Calculations on Co5Ni3Ag2 (P3m1, No. 156) with r2SCAN meta-GGA yield a density of electronic states g(E) within roughly 0.4 eV on either side of the Fermi level of 0.749 states/eV per atom, a near-EF spin polarization of -63.42 % and a largest on-site spin moment of 1.956 Bohr magnetons.

Calculations on a neutral Pt-on-Co antisite (site 1 of 2) in Co4PtNi3 (Pmma) (32-atom cell) with r2SCAN meta-GGA yield a density of electronic states g(E) within roughly 0.4 eV on either side of the Fermi level of 0.834 states/eV per atom, a near-EF spin polarization of -68.04 %, a total magnetic moment per cell of 39.71 Bohr magnetons and a largest on-site spin moment of 2.060 Bohr magnetons.